Within r2SCAN meta-GGA, interfacial B at coincident Ir(111)/w-AlN(000-1) (N-terminated) (one solute atom per 0.77 nm², matched at 4:3 surface cells, rotated by 30°, AlN strained by 1% and 1%) (remark: not checked against measurements; an idealized interface, with no sites tried inside the AlN; the fracture surfaces are metastable; includes a transfer of charge that parted faces wouldn't have) is found to have an interstitial-solute segregation energy to the AlN fracture surface from bulk iridium (negative for favorable segregation) of -3.95 eV.